## KInCl3 [No. 147]
HSE06 results
calculated E_g^dir: 4.03 eV
calculated electronic band gap E_g with SOC included: 3.95 eV

## Zn(HSeO3)2·2H2O [No. 14]
HSE06 results
calculated E_g^dir: 5.99 eV
calculated electronic band gap E_g with SOC included: 5.89 eV

## MgAg3ZnGa [P21/m]
r²SCAN results
silver 4d occupation number per atom: 9.8
band center ε_4d − E_F of occupied Ag states: -5.24 eV
zinc 3d occupation number per atom: 10
band center ε_3d − E_F of occupied Zn states: -7.78 eV
gallium 4s occupation number per atom: 1.4
band center ε_4s − E_F of occupied Ga states: -6.14 eV

## LiScIn4S8 [R3m]
r²SCAN results
shortest Li–S distance: 2.43 Å
shortest In–S distance: 2.50 Å
shortest Sc–S distance: 2.53 Å

## Bi24O33(AsO4)2 [No. 16]
r2SCAN shifted to the HSE06 gap results
refractive index extrapolated to infinite wavelength: 2.30
high-frequency dielectric constant ε_∞: 5.30
index of refraction at 589 nm: 2.40
optical anisotropy Δn in the long-wavelength limit: 0.035
birefringence Δn at 589 nm: 0.046
V-number: 18

## kieserite-type MgSeO4·H2O [No. 15]
r²SCAN results
main component V_zz of the EFG tensor at Mg: 1.29 ×10²¹ V/m²
magnesium electric field gradient (EFG) asymmetry parameter: 0.34
magnitude of C_Q(Mg): 6.23 MHz
highest Mg NQR frequency: 1.83 MHz
main component V_zz of the EFG tensor at H: 3.10 ×10²¹ V/m²
hydrogen electric field gradient (EFG) asymmetry parameter: 0.09

## Au6Zn2Ge [No. 12]
r²SCAN results
magnitude of C_Q(Ge): 48.1 MHz
highest Ge NQR frequency: 7.81 MHz

## Pd2ZrAl [No. 123]
r²SCAN results
magnitude of C_Q(Zr): 28.3 MHz
highest Zr NQR frequency: 8.48 MHz
main component V_zz of the EFG tensor at Al: 0.05 ×10²¹ V/m²
aluminum electric field gradient (EFG) asymmetry parameter: 0.00
magnitude of C_Q(Al): 0.181 MHz
highest Al NQR frequency: 0.054 MHz

## K2NpI2Cl4 [No. 139]
r2SCAN+U results
magnitude of C_Q(I): 168 MHz
highest I NQR frequency: 50.3 MHz
main component V_zz of the EFG tensor at Cl: 2.77 ×10²¹ V/m²
chlorine electric field gradient (EFG) asymmetry parameter: 0.55
magnitude of C_Q(Cl): 5.48 MHz
highest Cl NQR frequency: 2.87 MHz

## La7Fe4C9 [No. 12]
r²SCAN results
E_f: -0.3 eV atom⁻¹

## ordered Mg0.5Zn0.5Rh3 [No. 12]
r²SCAN results
Im ε_inter at ħω = 3 eV: 19
Im ε_inter at ħω = 5 eV: 7.1

## Cu2HfS3 [No. 12]
r2SCAN shifted to the HSE06 gap results
refractive index extrapolated to infinite wavelength: 2.84
high-frequency dielectric constant ε_∞: 8.04
index of refraction at 589 nm: 3.31
optical anisotropy Δn in the long-wavelength limit: 0.097
birefringence Δn at 589 nm: 0.311
photon energy at which the direct absorption coefficient reaches 1 μm⁻¹: 2.01 eV